DFT results

When TaSbF10 [P-1] is calculated with r2SCAN+rVV10, the bandgap pressure coefficient αP is -50.0 meV/GPa, the theoretical band gap volume deformation potential is 0.79 eV, the theoretical V(∂Eg^dir/∂V) is 0.82 eV and the B is 15.8 GPa.
We ran r2SCAN+U on Mn1 O4 Sn1 Zn1 [P4122] and found that its bandgap pressure coefficient αP is 8.7 meV/GPa, its theoretical band gap volume deformation potential is -1.34 eV, its theoretical V(∂Eg^dir/∂V) is -1.34 eV, its volume dependence of the magnetic moment, ∂ln m/∂ln V is 0.03 and its B is 154 GPa.